1. aluminium tantalate (AlTaO4) (space group Cmmm, No. 65): DFT (r2SCAN) mean Bader charge (Al) 2.60 e, mean Bader charge (Ta) 3.05 e, mean Bader charge (O) -1.41 e
2. CaRuPd2Ga4 (space group R-3m): DFT (r2SCAN) mean Bader charge (Ca) 1.39 e, mean Bader charge (Ru) -0.62 e, mean Bader charge (Pd) -0.79 e, mean Bader charge (Ga) 0.20 e